With r2SCAN+rVV10//rev-vdW-DF2, we obtain for SiH$_{3}$I* → SiH$_{2}$I* + H* on Cu(111) (remark: the same calculation in rev-vdW-DF2 missed its lab check) an activation barrier relative to the adsorbed reactant of 0.01 eV and an apparent activation energy relative to the gas-phase reactant of -1.10 eV.
With r²SCAN, we obtain for S$_{F}$ in alpha-aluminium fluoride (remark: this charge state isn't settled) a nearest-neighbour S–F distance, charge state +5 of 1.51 Å, a magnitude of the S displacement from its lattice site for defect charge +5 of 0.89 Å, a nearest-neighbour S–F distance, charge state +4 of 1.55 Å, a magnitude of the S displacement from its lattice site for defect charge +4 of 1.45 Å, a nearest-neighbour S–F distance, charge state +2 of 1.75 Å and a magnitude of the S displacement from its lattice site for defect charge +2 of 1.25 Å.
With r2SCAN with half a core hole, we obtain for the mean spectrum of 8 random O atoms in amorphous 1:1:2 indium-gallium-zinc oxide (non-defective cell, melt-quench realization 4, spectrum broadened by 1 eV, photon energies calibrated using the experimental ZnO peak) (remark: such values missed their lab check; a learned potential made the glass) an E$_{onset}$ (O K-edge, σ = 0.25 Mb) of 532.09 eV, an O K-edge XAS centroid (528–548 eV) of 538.98 eV and an energy position E$_{max}$ of the only O K-edge XAS maximum of 535.4 eV.
Calculations on gaseous MoOBr2 with PBE0-D3(BJ)//ωB97X-D3(BJ) (remark: the singlet is spin-contaminated, so the true gap may be twice this) yield a singlet–triplet energy difference (singlet minus triplet) of 28.4 kJ mol⁻¹.
With a collision-limit estimate on PBE0-D3(BJ), we obtain for the gas-phase reaction ScCl2(NCO) → ScCl2 + NCO (remark: not checked against measurements) a maximum possible log10 k∞ at 200 °C, k∞ in s⁻¹ of -36.5, a maximum possible log10 k∞ at 300 °C, k∞ in s⁻¹ of -26.9 and a maximum possible log10 k∞ at 400 °C, k∞ in s⁻¹ of -20.2.
With DD-PBE0 on HSE06 geometries, we obtain for C on Si's site next to C on Si's site in β-Si3N4 (space group P63/m) (charge +1, spin 1/2, about Cs symmetry) a total spin population on the C atoms of -0.01 electrons, a total spin population on the N atoms of 1.00 electrons and a total spin population on the Si atoms of 0.01 electrons.
With RPBE + transition-state theory with r2SCAN vibrations, we obtain for a single Nb adatom on the mixed Nb/Si-terminated C40-NbSi$_{2}$(11$\bar{2}$0) surface (bulk-truncated surface, most stable termination) (remark: the same calculation in r2SCAN missed its lab check on pure metals' adatoms; a lower path may exist; this ideal face wouldn't be stable in equilibrium) a decimal logarithm of the defect diffusivity in cm²/s for surface migration across [001] at 300 °C of -21.0, a log10 of the surface diffusion coefficient for mass transport times layer thickness, δD_s in cm³/s, at 100 °C across [001] for the stoichiometric crystal of -55.4, a log10 of the surface diffusion coefficient for mass transport times layer thickness, δD_s in cm³/s, at 300 °C across [001] for the stoichiometric crystal of -39.2 and a log10 of the surface diffusion coefficient for mass transport times layer thickness, δD_s in cm³/s, at 400 °C across [001] for the stoichiometric crystal of -34.7.
With PBEsol ΔSCF on HSE06 geometries, we obtain for an Al atom (bonded to 5 O at 1.81 to 1.94 Å; 5.3 Å into the amorphous Al2O3 from the interface) in a stack of non-crystalline Al$_{2}$O$_{3}$ on (11$\bar{2}$0)-oriented ZnO (remark: atoms' shifts narrowly missed their lab check; one small model of the interface; the frozen core made Al's shifts 12% off in test molecules) a ΔBE(Al 2p) vs. the amorphous Al$_{2}$O$_{3}$ interior mean of 0.00 eV, an Al 2p XPS shift (initial-state part, referenced to the average peak position inside the amorphous Al$_{2}$O$_{3}$ film) of 0.02 eV and an electronic relaxation contribution to the Al 2p BE shift from the average over interior aluminum atoms of the amorphous Al$_{2}$O$_{3}$ of -0.02 eV.
Calculations on AlH$_{3}$Cl_ads + MoO$_{2}$Cl_ads → MoHO$_{2}$Cl_ads + AlH$_{2}$Cl_ads over Mo(110) with harmonic transition-state theory on optB88-vdW//rev-vdW-DF2 (remark: the same calculation in rev-vdW-DF2 missed its lab check on barriers; the barrier may be far too high, as the path may not begin at the reactant's lowest pose; the path may not begin at the reactant's pose; only an estimate, as no saddle converged) yield a log10 k$_{b}$ (s⁻¹ per site, unit coverages) at 300 °C of -0.3.
With r2SCAN+rVV10//rev-vdW-DF2, we obtain for Rh(cyclo[CH2CHCHCHCHCH])(MeCp) adsorbed on Rh(111) (remark: the same calculation in rev-vdW-DF2 missed its lab check; the slab's lower magnetic state isn't used) a formation energy with Rh(s), CH$_{4}$(g) and H$_{2}$(g) as reference states of 10.89 eV.
With rev-vdW-DF2, we obtain for the band of the Si-Si stretch of SiH2 bonded to Si (one mode per cell) at the reacting site after the step Si2H6(g) → Si2H5* + H* (at the two atoms of one dimer (bare Si and bare Si)) on clean Si0.75Ge0.25(001)-2×1 (2.4 nm² per periodic cell) (remark: the product may have lower forms) a harmonic wavenumber of 393 cm^-1.
With r2SCAN+rVV10, we obtain for Al-doped anatase TiO$_{2}$ with 4 Al substituting for Ti and 2 oxygen vacancies per 12 formula units (single quasirandom supercell with P1 symmetry at zero stress) (remark: not checked against measurements) a shortest unit-cell edge of 3.476 Å, a middle lattice parameter of 3.796 Å, a longest lattice parameter of 10.014 Å, a V$_{cell}$/Z of 32.76 Å³ and a maximum displacement d$_{max}$ from ideal sites of 1.18 Å.
With B2GP-PLYP-D3(BJ)//ωB97X-D3(BJ), we obtain for gaseous NiPr (name: isopropylnitrene) an adiabatic electron affinity of 0.24 eV.
With LAK, we obtain for ε1-copper germanide (r²SCAN meta-GGA geometry, axes labelled b, c, a from longest to shortest) a Fermi velocity averaged over the Fermi surface of 9.72 ×10⁵ m/s.
Calculations on the reaction O(surface) + F2(g) → 2 F(surface) + 1/2 O2(g) on initially bare (10$\bar{1}$0) surface of wurtzite ZnO, with 1.5 nm⁻² O each replaced by 2 F (1.34 nm² slab cell) with r2SCAN+rVV10 (remark: not checked against measurements) yield an integral reaction energy at this coverage, averaged from zero coverage of -4.89 eV.
With CCSD(T)//ωB97X-D3(BJ), we obtain for the gas-phase ion-pair formation e⁻ + TiBr2 → TiBr⁺ + Br⁻ + e⁻ (remark: not checked against measurements) a thermochemical reaction threshold ΔE(0 K) of 8.22 eV.
Calculations on the reaction HfCl4 → HfCl3* + Cl* at a full inhibitor layer of hexafluoroacetylacetone (enol) (bound by Hhfac → C5HO2F6* + ½ H2; 2.5 per nm²), less one molecule per cell, on clean Ru(0001) (in-plane cell area 1.57 nm²) with r2SCAN+rVV10 yield a TS bond length of the reacting Hf–Cl pair of 3.60 Å, a TS bond length of the reacting Hf–Ru pair of 3.89 Å and a TS bond length of the reacting Cl–Ru pair of 3.26 Å.
With PBEsol + transition-state theory with r2SCAN vibrations, we obtain for orthorhombic Al$_{2}$Ti (space group Cmmm, orthorhombic) (0.2 at.% Ti excess, a < b) (remark: the same calculation in r2SCAN missed its lab check on diffusion in compounds; a lower path may exist) a local Arrhenius slope at 300 °C, as an activation energy, of the net-transport (not tracer) diffusivity of Al in the b direction of 2.95 eV, a lg D of Al parallel to b at 100 °C, mass-transport diffusivity rather than tracer diffusivity, D in cm² s⁻¹ of -41.4, a lg D of Al parallel to b at 300 °C, mass-transport diffusivity rather than tracer diffusivity, D in cm² s⁻¹ of -27.4 and a lg D of Al parallel to b at 400 °C, mass-transport diffusivity rather than tracer diffusivity, D in cm² s⁻¹ of -23.6.
Calculations on an F atom (in C4F6; bonded to C; F-C 1.31 Å; one of 2 alike) of reacted hexafluorobutadiene (inserted into a surface Si-O bond) on dehydrated amorphous SiO$_{2}$ surface exposing strained silicon atoms and bearing 1.4 free OH groups per square nanometer (θ = 0.69 nm⁻²) with r2SCAN+rVV10 (remark: one small patch, and a learned potential made the glass; the surface is metastable, as it has a lower form; other products may be lower) yield a z coordinate relative to the highest non-hydrogen atom of the slab without adsorbate of 2.4 Å.
Calculations on the etch step (*Si)SiCl3 + H2O(g) → *SiH + SiCl3(OH)(g) (H2O breaking the last Si-Si back bond) on H-Si(111) surface with each top Si atom singly terminated (A$_{cell}$ = 1.15 nm²) with transition-state theory on RPBE//r2SCAN+rVV10 (remark: r2SCAN+rVV10 missed its lab check on barriers) yield a common logarithm of the rate in s⁻¹ per empty site for crossing the barrier from the gas at 1 Torr and 25 °C of -27.6, a common logarithm of the rate in s⁻¹ per empty site for crossing the barrier from the gas at 1 Torr and 250 °C of -14.7 and a common logarithm of the rate in s⁻¹ per empty site for crossing the barrier from the gas at 1 Torr and 600 °C of -7.8.
Calculations on an O atom (bonded to 3 In; 1.68 Å from the defect) at interstitial H (charge +1; as a hydroxyl; nearest metals Ga at 2.3 Å, In at 2.6 Å, In at 2.8 Å, In at 3.0 Å and In at 3.0 Å) in amorphous indium gallium oxide with an atomic In:Ga ratio of 3:1 with LAK on r2SCAN geometries (remark: such values missed their lab check; a learned potential made the glass) yield a C_Q (e²qQ/h) of ¹⁷O of 2.60 MHz.
With HSE06 ΔSCF on r2SCAN+rVV10 geometries, we obtain for a surface O atom (bonded to 3 Hf; 3.2 Å below the adsorbate-free surface's top heavy atom) beside intact adsorbed SiMe2(NMe2)2 on F-terminated m-HfO$_{2}$($\bar{1}$11) (18.3 F nm⁻²) (θ = 0.76 nm⁻²) (remark: its lab check passed, but had no case like this; the surface is metastable, as it has a lower form; a bond of the surface opens) an O 1s binding energy (referenced to the vacuum level of the adsorbate-free surface, calibrated to one measured line) of 537.58 eV and an O 1s binding energy shift relative to the substrate peak of -0.37 eV.
With rev-vdW-DF2//r2SCAN+rVV10, we obtain for the reaction PH3(g) → PH2* + H* (dissociative adsorption) at the two atoms of one dimer (bare Ge and bare Ge) on otherwise hydrogen-terminated Ge(001) 2x1 surface (in-plane supercell area 2.56 nm²) (remark: not checked against measurements) a pre-reaction adsorption energy, negative when bound of -0.81 eV and a reaction energy from separated reactants to product of -1.35 eV.
With RPBE//rev-vdW-DF2, we obtain for the elementary step CH$_{2}$CH(CH$_{2}$)O* + O* → CH$_{2}$CH(CH)O* + OH* on Ir(211) an activation energy relative to the separately adsorbed reactants of 1.95 eV.